Relaxed structures from a DFT study of Cl on Te's site at the Te core of the 30° Shockley partial in ZnTe (F-43m)

They can include metastable forms and reference structures, such as a clean host or a free molecule. Learned potentials proposed many of the starting structures, and made any amorphous part.

The defect in the dipole's cell (ClTe287Zn288, charge +1), relaxed in r2SCAN:
576
Lattice="23.1802 -21.2111 1.0321 21.8721 21.2111 -1.1864 0 0 17.2967" pbc="T T T"
Te 11.878 10.103 -0.559
Zn 29.391 11.078 -0.532
Te 29.387 13.708 -0.494
Te 16.927 6.581 -0.383
Zn 26.929 7.531 -0.412
Te 19.409 10.123 -0.38
Te 26.91 10.167 -0.433
Zn 14.385 10.983 -0.448
Zn 21.905 11.014 -0.377
Te 14.412 13.654 -0.442
Te 21.919 13.664 -0.355
Zn 16.924 14.53 -0.366
Zn 24.416 14.558 -0.385
Zn 24.52 3.98 -0.262
Te 24.456 6.621 -0.347
Zn 19.423 7.469 -0.348
Te 24.452 17.204 -0.312
Zn 19.5 18.09 -0.267
Te 22.052 3.079 -0.237
Te 27.244 -0.456 -0.05
Zn 22.233 0.438 -0.066
Zn 29.673 0.506 -0.069
Zn 14.628 0.347 -0.048
Te 24.943 -3.979 0.123
Zn 19.905 -3.096 0.106
Te 17.429 -3.98 0.167
Zn 27.435 -3.109 0.155
Te 15.01 -7.51 0.349
Te 30.058 -7.502 0.292
Te 32.582 -3.92 0.282
Zn 12.474 -3.041 0.323
Zn 32.565 -6.616 0.379
Zn 9.997 -6.584 0.57
Te 9.982 -3.947 0.647
Te 40.162 -4.02 0.741
Zn 35.12 -3.141 0.65
Zn 5.075 -3.115 0.833
Te 5.238 -0.467 0.945
Te 42.822 -0.463 0.899
Te 35.362 -0.45 0.943
Zn 2.766 0.454 1.008
Zn 40.361 0.454 0.955
Te 40.555 3.097 1.175
Zn 5.53 3.942 1.284
Zn 35.691 4.107 1.329
Te 35.676 6.717 1.401
Zn 33.171 0.736 1.542
Zn 8.108 7.458 1.498
Te 10.707 2.985 1.612
Te 33.182 3.294 1.596
Zn 30.654 7.594 1.607
Te 30.65 10.214 1.615
Zn 13.191 3.915 1.747
Te 13.159 6.579 1.686
Te 28.195 6.654 1.745
Te 15.651 10.12 1.726
Zn 25.65 11.037 1.739
Zn 28.145 14.571 1.692
Zn 28.228 4.023 1.822
Te 20.699 6.604 1.824
Zn 15.661 7.458 1.766
Zn 23.185 7.495 1.812
Te 23.162 10.14 1.784
Zn 18.154 11.001 1.779
Te 18.174 13.658 1.796
Te 25.654 13.677 1.767
Zn 20.677 14.547 1.814
Te 18.282 3.07 1.886
Te 25.785 3.087 1.909
Zn 20.766 3.955 1.908
Te 20.728 17.199 1.885
Zn 23.232 18.108 1.867
Zn 11.169 0.314 1.997
Te 15.995 -0.465 2.12
Te 23.506 -0.454 2.11
Te 30.972 -0.44 2.121
Zn 18.461 0.426 2.079
Zn 25.968 0.448 2.09
Te 26.169 -18.114 2.279
Zn 21.19 -17.209 2.309
Te 21.176 -3.977 2.278
Te 28.737 -3.974 2.343
Zn 16.16 -3.096 2.323
Zn 23.66 -3.1 2.268
Te 21.253 -14.566 2.388
Te 28.764 -14.604 2.4
Zn 23.76 -13.681 2.374
Te 23.778 -11.032 2.397
Zn 26.284 -10.162 2.421
Zn 18.785 -10.136 2.43
Te 18.753 -7.499 2.407
Te 26.273 -7.505 2.385
Zn 21.243 -6.621 2.363
Zn 28.778 -6.644 2.439
Zn 31.243 -3.121 2.392
Zn 16.309 -13.641 2.474
Te 31.303 -11.079 2.513
Te 16.29 -11.014 2.508
Zn 13.749 -6.63 2.514
Te 13.699 -4.008 2.457
Zn 33.81 -10.201 2.618
Te 33.823 -7.517 2.564
Zn 11.273 -10.119 2.666
Te 11.252 -7.493 2.701
Zn 36.342 -6.676 2.746
Te 36.393 -4 2.814
Zn 8.769 -3.074 2.882
Zn 38.929 -3.13 2.908
Te 6.292 -4.008 2.962
Te 8.848 -0.459 3.072
Te 39.094 -0.465 3.101
Zn 6.439 0.501 3.134
Zn 36.665 0.509 3.129
Zn 44.086 0.453 3.068
Te 1.501 -0.448 3.161
Zn 39.356 4.019 3.351
Te 6.783 3.117 3.463
Te 36.849 3.131 3.463
Zn 34.425 7.596 3.583
Zn 9.37 3.935 3.677
Te 9.357 6.595 3.687
Zn 31.886 4.136 3.777
Te 31.924 6.74 3.753
Zn 11.879 7.443 3.83
Te 11.884 10.122 3.771
Zn 29.388 11.07 3.795
Te 29.389 13.694 3.834
Te 16.937 6.597 3.946
Zn 26.927 7.526 3.912
Te 19.412 10.13 3.945
Te 26.907 10.161 3.892
Zn 14.391 10.993 3.88
Zn 21.907 11.018 3.949
Te 14.415 13.662 3.884
Zn 24.413 14.564 3.94
Te 14.516 3.054 3.953
Te 29.491 3.125 3.991
Zn 17.004 3.945 4.033
Te 24.453 6.618 3.976
Zn 19.432 7.478 3.98
Te 21.917 13.666 3.97
Zn 16.927 14.534 3.959
Te 24.449 17.208 4.012
Te 22.048 3.078 4.085
Zn 24.517 3.977 4.06
Zn 19.502 18.093 4.059
Zn 22.223 0.436 4.248
Te 12.352 -0.489 4.298
Te 19.755 -0.453 4.256
Te 27.243 -0.455 4.273
Zn 14.794 0.426 4.305
Zn 29.672 0.506 4.255
Te 24.941 -3.978 4.446
Zn 19.901 -3.094 4.427
Te 22.412 -18.111 4.458
Zn 24.931 -17.218 4.452
Te 25.002 -14.568 4.529
Te 22.504 -7.501 4.529
Zn 25.001 -6.631 4.535
Te 17.427 -3.983 4.484
Zn 27.434 -3.108 4.478
Te 17.522 -14.556 4.621
Zn 20.023 -13.67 4.558
Zn 27.524 -13.709 4.567
Te 20.027 -11.028 4.586
Te 27.543 -11.046 4.585
Zn 22.526 -10.149 4.558
Te 30.06 -7.509 4.618
Zn 17.49 -6.618 4.568
Te 32.583 -3.92 4.606
Zn 12.452 -3.101 4.623
Zn 30.058 -10.188 4.669
Zn 15.035 -10.135 4.68
Te 15.005 -7.509 4.667
Zn 32.565 -6.618 4.703
Te 12.532 -10.993 4.81
Zn 10.014 -6.64 4.902
Te 9.999 -4.026 4.977
Zn 35.121 -3.141 4.974
Te 40.164 -4.017 5.066
Zn 5.074 -3.094 5.139
Te 42.829 -0.46 5.222
Te 5.176 -0.446 5.253
Te 35.363 -0.449 5.267
Zn 2.731 0.464 5.348
Zn 40.366 0.454 5.277
Zn 10.052 0.316 5.407
Te 40.554 3.098 5.498
Zn 5.525 3.978 5.632
Zn 35.691 4.109 5.652
Te 35.674 6.719 5.723
Te 10.593 2.968 5.83
Zn 33.171 0.736 5.866
Te 33.183 3.294 5.92
Zn 8.117 7.45 5.858
Zn 30.653 7.59 5.932
Te 30.651 10.208 5.941
Te 13.131 6.522 6.009
Zn 28.139 14.575 6.01
Zn 13.144 3.824 6.067
Zn 28.226 4.02 6.147
Te 20.705 6.607 6.149
Te 28.193 6.651 6.07
Zn 15.632 7.433 6.092
Zn 23.189 7.496 6.137
Te 15.642 10.103 6.05
Te 23.163 10.14 6.108
Zn 18.145 10.992 6.104
Zn 25.65 11.035 6.062
Te 18.17 13.652 6.121
Te 25.65 13.673 6.089
Zn 20.673 14.545 6.138
Te 18.297 3.072 6.216
Te 25.783 3.086 6.233
Zn 20.776 3.96 6.235
Te 20.726 17.197 6.212
Zn 23.231 18.106 6.19
Te 23.499 -0.454 6.429
Te 30.973 -0.441 6.444
Zn 18.506 0.429 6.412
Zn 25.963 0.447 6.412
Te 16.053 -0.462 6.473
Te 26.163 -18.103 6.61
Zn 21.188 -17.209 6.63
Te 21.173 -3.976 6.599
Zn 16.157 -3.101 6.639
Zn 23.657 -3.099 6.591
Te 21.253 -14.565 6.71
Te 28.761 -14.578 6.743
Zn 23.761 -13.681 6.695
Te 23.778 -11.031 6.719
Zn 26.285 -10.162 6.74
Te 18.749 -7.498 6.73
Te 26.273 -7.504 6.706
Zn 21.24 -6.62 6.686
Te 28.736 -3.973 6.666
Zn 31.243 -3.121 6.716
Zn 16.309 -13.641 6.797
Te 16.288 -11.014 6.83
Zn 18.784 -10.135 6.753
Zn 13.752 -6.624 6.836
Zn 28.778 -6.643 6.761
Te 13.699 -4.006 6.786
Te 31.306 -11.081 6.852
Zn 33.808 -10.193 6.946
Te 33.823 -7.51 6.891
Zn 11.277 -10.132 6.998
Te 11.264 -7.512 7.044
Zn 36.342 -6.672 7.072
Te 36.393 -3.997 7.139
Zn 8.759 -3.059 7.146
Zn 38.929 -3.127 7.232
Te 6.284 -4.011 7.271
Te 39.097 -0.463 7.425
Zn 6.477 0.4 7.413
Zn 44.077 0.454 7.401
Te 8.869 -0.507 7.536
Te 1.487 -0.45 7.502
Zn 36.667 0.51 7.452
Zn 39.357 4.019 7.676
Te 6.762 3.057 7.787
Te 36.85 3.133 7.786
Zn 34.427 7.589 7.909
Zn 9.35 3.792 7.999
Te 9.366 6.506 8.025
Zn 31.886 4.134 8.102
Te 31.924 6.738 8.078
Zn 11.865 7.426 8.143
Te 11.878 10.108 8.091
Zn 29.389 11.069 8.117
Zn 26.928 7.526 8.237
Te 26.908 10.161 8.215
Zn 14.385 10.987 8.201
Te 14.413 13.657 8.207
Te 29.39 13.693 8.152
Te 14.497 3.012 8.274
Te 29.491 3.124 8.315
Zn 16.975 3.929 8.345
Te 16.931 6.587 8.265
Te 24.455 6.619 8.302
Zn 19.426 7.473 8.301
Te 19.41 10.126 8.269
Zn 21.906 11.017 8.272
Te 21.918 13.666 8.294
Zn 16.925 14.532 8.283
Zn 24.414 14.564 8.26
Te 24.456 17.209 8.335
Te 22.053 3.079 8.413
Zn 24.52 3.978 8.386
Zn 19.5 18.092 8.383
Te 12.338 -0.548 8.504
Te 19.771 -0.453 8.595
Te 27.24 -0.456 8.596
Zn 14.737 0.348 8.64
Zn 22.237 0.437 8.579
Zn 29.67 0.505 8.578
Te 22.404 -18.109 8.784
Zn 24.92 -17.212 8.773
Te 17.429 -3.981 8.808
Te 24.94 -3.98 8.769
Zn 19.904 -3.095 8.752
Zn 27.433 -3.109 8.802
Te 17.522 -14.556 8.945
Te 24.997 -14.562 8.856
Zn 20.025 -13.67 8.882
Zn 27.511 -13.688 8.897
Te 20.027 -11.028 8.909
Te 27.539 -11.031 8.913
Zn 22.528 -10.15 8.882
Te 22.503 -7.502 8.852
Te 30.059 -7.5 8.943
Zn 17.491 -6.617 8.895
Zn 25.001 -6.634 8.859
Te 32.583 -3.918 8.931
Zn 30.055 -10.174 8.993
Zn 15.037 -10.138 9.004
Te 15.008 -7.512 8.991
Zn 32.566 -6.614 9.029
Zn 12.477 -3.077 8.989
Te 12.536 -11.003 9.141
Zn 10.011 -6.627 9.231
Te 10 -4.018 9.283
Zn 35.121 -3.14 9.299
Te 40.162 -4.018 9.39
Zn 5.081 -3.091 9.451
Te 42.826 -0.46 9.555
Te 5.185 -0.444 9.585
Te 35.364 -0.448 9.591
Zn 40.364 0.454 9.606
Zn 2.736 0.462 9.679
Te 40.554 3.098 9.824
Zn 5.507 3.98 9.921
Zn 35.691 4.106 9.977
Te 35.676 6.717 10.05
Zn 8.111 7.452 10.147
Zn 33.171 0.735 10.19
Te 10.692 2.969 10.23
Te 33.183 3.293 10.245
Te 13.155 6.569 10.329
Zn 30.654 7.59 10.257
Te 30.65 10.209 10.265
Zn 28.149 14.575 10.325
Zn 13.177 3.9 10.375
Te 28.194 6.652 10.395
Zn 15.656 7.454 10.411
Te 15.649 10.117 10.374
Te 23.163 10.142 10.432
Zn 18.152 11 10.427
Zn 25.652 11.039 10.384
Te 18.173 13.657 10.445
Te 25.657 13.679 10.41
Te 18.288 3.071 10.534
Zn 28.228 4.021 10.472
Te 20.701 6.606 10.473
Zn 23.187 7.497 10.46
Zn 20.677 14.547 10.461
Te 20.727 17.199 10.535
Zn 23.231 18.107 10.507
Zn 11.161 0.304 10.62
Te 25.785 3.086 10.558
Zn 20.769 3.959 10.557
Zn 18.509 0.43 10.745
Zn 25.967 0.447 10.739
Te 16.058 -0.473 10.804
Te 23.505 -0.454 10.76
Te 30.971 -0.44 10.768
Te 26.153 -18.104 10.931
Te 21.176 -3.977 10.924
Zn 23.66 -3.1 10.915
Zn 21.189 -17.208 10.958
Te 21.253 -14.564 11.037
Zn 23.76 -13.681 11.024
Te 23.777 -11.031 11.046
Te 26.272 -7.504 11.034
Zn 21.242 -6.621 11.01
Te 28.735 -3.974 10.991
Zn 16.179 -3.107 10.977
Zn 31.242 -3.12 11.041
Te 28.756 -14.578 11.06
Zn 16.309 -13.641 11.121
Zn 26.284 -10.162 11.073
Zn 18.785 -10.137 11.077
Te 18.752 -7.5 11.054
Zn 28.777 -6.643 11.089
Te 13.725 -4.036 11.113
Te 31.305 -11.082 11.167
Te 16.289 -11.015 11.156
Te 33.823 -7.516 11.214
Zn 13.761 -6.653 11.17
Zn 33.81 -10.201 11.268
Zn 11.278 -10.137 11.324
Te 11.265 -7.516 11.367
Zn 36.342 -6.676 11.396
Te 36.393 -4 11.464
Zn 8.797 -3.105 11.472
Te 6.303 -4.002 11.586
Zn 38.928 -3.13 11.557
Zn 6.443 0.491 11.725
Zn 44.083 0.454 11.732
Te 8.863 -0.477 11.775
Te 39.094 -0.465 11.751
Te 1.497 -0.449 11.836
Zn 36.665 0.509 11.778
Zn 39.356 4.019 12.001
Te 6.773 3.106 12.089
Te 36.849 3.131 12.112
Zn 34.427 7.591 12.236
Zn 9.358 3.895 12.301
Te 9.359 6.564 12.336
Zn 31.887 4.135 12.426
Te 31.925 6.739 12.403
Te 11.881 10.111 12.419
Zn 29.39 11.072 12.441
Zn 11.876 7.43 12.472
Te 26.909 10.164 12.539
Zn 14.388 10.986 12.528
Te 14.414 13.656 12.533
Te 29.39 13.701 12.476
Te 14.509 3.045 12.593
Te 29.492 3.125 12.64
Te 16.933 6.593 12.592
Te 24.455 6.62 12.625
Zn 19.429 7.477 12.628
Zn 26.929 7.528 12.561
Te 19.411 10.128 12.594
Zn 21.907 11.017 12.596
Te 21.92 13.666 12.618
Zn 16.926 14.531 12.608
Zn 24.417 14.561 12.582
Te 22.051 3.079 12.734
Zn 17.001 3.941 12.678
Zn 24.519 3.979 12.709
Te 24.453 17.207 12.654
Zn 19.501 18.09 12.708
Te 12.388 -0.523 12.933
Te 19.772 -0.454 12.927
Te 27.243 -0.454 12.922
Zn 22.237 0.438 12.907
Zn 29.672 0.506 12.904
Zn 14.824 0.427 12.959
Te 22.41 -18.11 13.112
Zn 24.928 -17.215 13.102
Te 17.44 -3.988 13.142
Te 24.941 -3.978 13.095
Zn 19.913 -3.095 13.08
Zn 27.433 -3.107 13.127
Te 25 -14.566 13.184
Zn 20.023 -13.67 13.207
Zn 27.521 -13.709 13.229
Te 20.027 -11.028 13.235
Te 27.542 -11.046 13.242
Zn 22.526 -10.149 13.207
Te 22.504 -7.501 13.178
Zn 17.498 -6.624 13.222
Zn 25 -6.63 13.184
Te 17.521 -14.556 13.27
Zn 30.058 -10.19 13.319
Zn 15.04 -10.143 13.333
Te 15.014 -7.518 13.327
Te 30.059 -7.511 13.267
Te 32.581 -3.922 13.254
Zn 12.497 -3.128 13.272
Zn 32.564 -6.619 13.352
Te 12.536 -11 13.47
Zn 10.019 -6.652 13.555
Te 10.018 -4.019 13.604
Zn 35.12 -3.142 13.622
Te 40.163 -4.02 13.715
Zn 5.075 -3.104 13.751
Te 5.222 -0.453 13.895
Te 35.362 -0.45 13.915
Te 42.823 -0.462 13.878
Zn 40.362 0.453 13.93
Zn 10.13 0.322 14.017
Zn 2.756 0.46 14.009
Te 40.553 3.097 14.148
Zn 5.544 3.947 14.273
Zn 35.692 4.106 14.301
Te 35.677 6.716 14.375
Zn 33.171 0.735 14.514
Te 10.567 2.915 14.501
Zn 8.118 7.436 14.499
Te 33.183 3.294 14.569
Zn 30.655 7.593 14.58
Te 30.651 10.214 14.589
Zn 13.153 3.793 14.72
Te 13.119 6.496 14.655
Te 28.195 6.654 14.719
Zn 15.624 7.417 14.738
Te 15.636 10.09 14.698
Zn 25.654 11.04 14.709
Te 25.657 13.682 14.735
Zn 28.148 14.574 14.654
Zn 28.228 4.023 14.795
Te 20.704 6.607 14.797
Zn 23.19 7.498 14.785
Te 23.166 10.143 14.756
Zn 18.14 10.985 14.752
Te 18.169 13.646 14.769
Zn 20.673 14.54 14.786
Zn 23.235 18.099 14.835
Te 18.294 3.071 14.863
Te 25.785 3.087 14.882
Zn 20.775 3.959 14.883
Te 20.729 17.194 14.859
Te 16.041 -0.463 15.139
Te 23.506 -0.453 15.086
Te 30.972 -0.441 15.093
Zn 18.499 0.43 15.072
Zn 25.968 0.449 15.064
Zn 23.662 -3.099 15.242
Te 26.175 -18.108 15.26
Zn 21.187 -17.209 15.282
Zn 23.758 -13.681 15.347
Zn 21.244 -6.621 15.337
Te 21.179 -3.977 15.253
Te 28.736 -3.973 15.314
Zn 16.17 -3.102 15.29
Te 21.251 -14.565 15.36
Te 28.766 -14.605 15.399
Zn 16.31 -13.643 15.447
Te 23.776 -11.031 15.369
Zn 26.283 -10.161 15.392
Zn 18.787 -10.137 15.404
Te 18.755 -7.5 15.383
Te 26.272 -7.504 15.356
Zn 28.777 -6.642 15.408
Te 13.709 -4.008 15.447
Zn 31.243 -3.121 15.364
Te 31.306 -11.094 15.499
Te 16.291 -11.017 15.483
Te 33.822 -7.517 15.538
Zn 13.759 -6.629 15.491
Zn 33.807 -10.2 15.593
Zn 11.277 -10.127 15.651
Te 11.264 -7.501 15.701
Zn 36.34 -6.676 15.72
Te 36.392 -4.001 15.787
Zn 8.764 -3.197 15.774
Cl 8.674 -0.684 15.778
Te 6.268 -3.99 15.914
Zn 38.927 -3.13 15.881
Zn 44.083 0.454 16.05
Te 1.497 -0.456 16.148
Te 39.092 -0.465 16.074
Zn 6.441 0.402 16.073
Zn 36.663 0.509 16.101
Zn 39.356 4.018 16.326
Te 6.822 3.005 16.432
Te 36.849 3.13 16.436
Zn 34.427 7.591 16.558
Zn 9.397 3.801 16.697
Zn 31.886 4.136 16.75
Te 9.369 6.5 16.673
Te 31.925 6.74 16.726
Zn 11.873 7.421 16.793
Te 14.487 3.013 16.93
Te 29.491 3.126 16.963
Zn 16.975 3.923 16.994
Te 12.193 -0.523 17.09
Te 19.766 -0.454 17.248
Te 22.411 -18.111 17.432
Zn 24.929 -17.217 17.422
Te 24.997 -14.568 17.504
Zn 20.024 -13.671 17.532
Zn 27.513 -13.698 17.546
Zn 22.527 -10.149 17.532
Te 22.506 -7.502 17.503
Zn 17.495 -6.616 17.545
Zn 25.002 -6.632 17.508
Te 17.522 -14.558 17.595
Te 20.028 -11.029 17.56
Te 27.54 -11.04 17.56
Zn 30.053 -10.176 17.637
Zn 15.039 -10.136 17.655
Te 12.537 -11 17.789
